crystal	symmetry	functional	result
Al1 Co1 Mn1 O4	P4_122	r2SCAN+U	rms displacement along one axis at 298 K (Co) 0.067 Å; rms displacement along one axis at 298 K (Mn) 0.061 Å; rms displacement along one axis at 298 K (Al) 0.063 Å; rms displacement along one axis at 298 K (O) 0.069 Å
BiGaSeO6	P-31c	r²SCAN	energy above hull 58 meV/atom; cohesive energy 3.98 eV/atom; density 6.96 g/cm³; formation energy with spin-orbit coupling -1.171 eV/atom
luzonite-type InGa3As4	-	HSE06+SOC	undoped Seebeck coefficient (600 K) -545 μV/K; undoped Seebeck coefficient (900 K) -348 μV/K
Bi1 Te2 Tl1	R-3m	r2SCAN and r2SCAN+rVV10	highest polar longitudinal frequency 130 cm-1